DFT results

PBEsol predicts that CdZn2S3 (#156) has a calculated density of 4.473 g cm⁻³, a mean distance to the closest neighbouring atom of 2.348 Å, an a of 3.885 Å, a unit cell dimension c of 9.636 Å and a ⟨d⟩ from the Cd site to its 4 NNs of 2.484 Å.
PBEsol gives HfTi3Si4 (#25) an electronic density of states near the Fermi level (within about 0.2 eV) of 0.536 states/eV per atom.
SCAN predicts that TiNbN2 (#123) (remark: doubtful: the k-mesh, or the interpolation on it, may be too coarse) has an electronic density of states near the Fermi level (within about 0.2 eV) of 0.461 states/eV per atom and a mean Fermi velocity ⟨v_F⟩ of 7.748 10⁵ m/s.
PET-OMat-S (machine-learned potential) gives Cr3Si-type V3Ge (-3% biaxial strain in the (001) plane) an energy difference ΔE with respect to the unstrained lattice of 17.91 meV atom⁻¹ and an average in-plane stress (tensile positive) of -8.082 GPa.
PBE gives IrPt4Al7 (P2/m) (at 16 GPa) a longest Pt bond length in the first coordination shell of 2.908 Å and a relative volume change of -9.300 %.
MACE-MPA-0+D3(BJ) (machine-learned potential) predicts that YSc4In2N7 (#8) (+2.4% uniaxial strain along [010]) has an atomic volume of 12.2 Å³ per atom.
PET-OMAD-S (machine-learned potential) predicts that InGaAlN3 (#9) has a minimum optical phonon frequency ω_min at the Γ point (imaginary modes negative) of 115.4 cm^-1.
PBE gives NbSiC2 (#156) an atomic volume of 12.3 Å³ per atom.
r²SCAN gives In2Ga2AlP5 (#5) (Imm2 order) an atomic volume of 22.4 Å³ per atom.
LAK gives SiO2 (P6222) a formation energy from the elements of -3.06 eV atom⁻¹. In experiments on SiO2 (phase not stated), the formation enthalpy is -910.7 kJ/mol (298 K).
PET-OMat-S (machine-learned potential) gives HfNi2Si2 (#139) (-1.6% biaxial strain in the (001) plane) an atomic volume of 13.4 Å³ per atom.
LDA predicts that TaCrMo2P4 (#25) has an electronic density of states near the Fermi level (within about 0.2 eV) of 0.492 states/eV per atom.
r²SCAN gives rutile TiO2 (#136) a minimum optical phonon frequency ω_min at the Γ point (imaginary modes negative) of 76.95 cm^-1.
PBE+D3(BJ) predicts that 1T-HfSe2 (#164) has an a of 3.713 Å, a unit cell dimension c of 6.081 Å, a calculated density of 7.695 g cm⁻³ and a mean distance to the closest neighbouring atom of 2.666 Å. Experimentally, it has a = 3.74, c = 6.14 Å (1T) and a density of 7.46 g/cm³.
HSE06@PBE predicts that WMoO6 (#99) (+1.5% biaxial strain in the (001) plane) has a computed lowest direct bandgap of 1.756 eV.
PBE0 gives MgZnSc4O8 (#216) (-1.2% uniaxial strain along [001]) a computed lowest direct bandgap of 6.104 eV.